Calculated properties

orthorhombic C2 Hf1 N2 Ta1 Zr2 (space group Cmmm, orthorhombic) by r²SCAN → ΔE<sub>f</sub> -1.41 eV/atom
Fe15Pd44C (space group P4/m) by r²SCAN → ΔE<sub>f</sub> -0.08 eV/atom
tetragonal Cu3 Nb1 O4 (space group I-42m, tetragonal) by r²SCAN → ΔE<sub>f</sub> -1.36 eV/atom
rhombohedral Au3 N4 Nb8 (space group R3m, rhombohedral) by r²SCAN → ΔE<sub>f</sub> -0.73 eV/atom
cubic Ge1 Mg3 N1 (space group Pm-3m, cubic) by r²SCAN → ΔE<sub>f</sub> -0.52 eV/atom
trigonal Cd5 Mg7 O12 (space group P-3m1, trigonal) by r²SCAN → ΔE<sub>f</sub> -2.20 eV/atom
cubic Au1 Cs1 (space group Pm-3m, cubic) by r²SCAN+rVV10 → ΔE<sub>f</sub> -0.33 eV/atom
Cs8Mo3AsO16 (space group P-1) by r²SCAN+U → ΔE<sub>f</sub> -2.08 eV/atom
zinc-blende TlP by r²SCAN → ΔE<sub>f</sub> 0.14 eV/atom
monoclinic C4 Cr1 Ti3 (space group C2/m, monoclinic) by r²SCAN → ΔE<sub>f</sub> -0.69 eV/atom
Na2La2V2SiO10 (space group I4/mmm) by r²SCAN → ΔE<sub>f</sub> -2.97 eV/atom
trigonal Sn1 Te27 Zn26 (space group P3m1, trigonal) by r²SCAN+rVV10 → ΔE<sub>f</sub> -0.50 eV/atom